## AsCaIZn in #164
DFT (r2SCAN) results
remark: or more
largest principal value of the conduction-band effective mass tensor: 50 mₑ